Computed values

| crystal | symmetry | case | functional | remark | result |
|---|---|---|---|---|---|
| tetragonal RuHfPb2O6 | I4/m, no. 87 | (100) facet, 11.3 Å film | TM | doubtful: the cell may not be fully relaxed | density of electronic states g(E) within roughly 0.2 eV on either side of the Fermi level 0.207 states/eV per atom; spin polarization P close to the Fermi level -97.77 % |
| Ge2SbTe4 | C2/m | (110) surface, 7.8 Å film | DFT (PBEsol) | - | density of electronic states g(E) within roughly 0.2 eV on either side of the Fermi level 0.416 states/eV per atom |
| TiPtPdAu | I$\bar{4}$m2, #119 | (100) slab, slab thickness = 5.9 Å | r²SCAN+SOC | - | density of electronic states g(E) within roughly 0.2 eV on either side of the Fermi level 0.785 states/eV per atom |
| SrAuZn$_{3}$ | I4mm, #107 | (100) slab, slab thickness = 4.3 Å | vdW-DF3-opt1 | doubtful | density of electronic states g(E) within roughly 0.2 eV on either side of the Fermi level 0.412 states/eV per atom |
| TiNbMo$_{2}$N$_{4}$ | P$\bar{6}$m2, #187 | (11$\bar{2}$0) slab, slab thickness = 7.1 Å | vdW-DF-cx | - | density of electronic states g(E) within roughly 0.2 eV on either side of the Fermi level 0.539 states/eV per atom |
| Sr2Pd2Ag | P4/mbm | - | DFT (r2SCAN) | doubtful | density of electronic states g(E) within roughly 0.2 eV on either side of the Fermi level 0.473 states/eV per atom |
| Ti$_{2}$CrRh | P4/mmm, #123 | (110) slab, slab thickness = 10.6 Å | r²SCAN+rVV10 | - | density of electronic states g(E) within roughly 0.2 eV on either side of the Fermi level 0.673 states/eV per atom; spin polarization P close to the Fermi level -55.34 %; largest local spin magnetic moment μ$_{spin}$ 3.202 μ_B |
| Ir8Cu | I4/mmm | (110) surface, 11.4 Å film | LDA (VWN) | - | density of electronic states g(E) within roughly 0.2 eV on either side of the Fermi level 1.317 states/eV per atom |
| SrZnGa2Sn | Imm2 | (100) surface, 6.7 Å film | DFT (PBEsol) | doubtful | density of electronic states g(E) within roughly 0.2 eV on either side of the Fermi level 0.510 states/eV per atom |
| cobalt | P6/mmm, #191 | (0001) slab, slab thickness = 3.2 Å | DFT (PBEsol) | - | density of electronic states g(E) within roughly 0.2 eV on either side of the Fermi level 1.685 states/eV per atom; spin polarization P close to the Fermi level -75.07 %; largest local spin magnetic moment μ$_{spin}$ 1.997 μ_B |
| Ta4Cr | I4/m | (100) surface, 10.8 Å film | SCAN+rVV10 | - | density of electronic states g(E) within roughly 0.2 eV on either side of the Fermi level 1.100 states/eV per atom |
| Hf$_{2}$ZrTaSe$_{8}$ | Pm, #6 | freestanding sheet, thickness of 2 layers | rev-vdW-DF2 | - | density of electronic states g(E) within roughly 0.2 eV on either side of the Fermi level 0.311 states/eV per atom |